amorphous SiO2 with a surface OH density of 4.1 nm⁻², band of the wag of CH2 bonded to C and N (mixed with the umbrella of CH3 bonded to C; 2 modes per cell) at the reacting site after the step O-H* + SiMe3(NEt2) → O-SiMe2(NEt2)* + CH4, cell covering 1.5 square nanometres by DFT (PBEsol) (remark: not checked against measurements; one small patch, and a learned potential made the glass; the product may have lower forms) → infrared intensity (per cell, field normal to the surface) 9.1 km/mol